crystal  symmetry  case  functional  maximum directional lattice thermal conductivity κ$_{lat}$ at T = 300 K (BTE with HSE06 force constants) [W m⁻¹ K⁻¹]  isotopically pure mean κ$_L$ at 300 K (HSE06, BTE) [W m⁻¹ K⁻¹]  τ$_{4ph}$⁻¹/τ$_{tot}$⁻¹ for heat-carrying phonons at T = 300 K (HSE06, Boltzmann equation) [%]  phonon mean free path at 50% cumulative lattice thermal conductivity at 300 K (BTE, HSE06) [nm]  a-axis lattice thermal conductivity at 300 K (BTE, HSE06) [W m⁻¹ K⁻¹]  κ$_{ph}$,b (300 K, HSE06 BTE) [W m⁻¹ K⁻¹]
BiGaO3  Pcca  temperature: 300  HSE06 hybrid DFT  4.26  2.92  13.2  10.7  4.26  2.77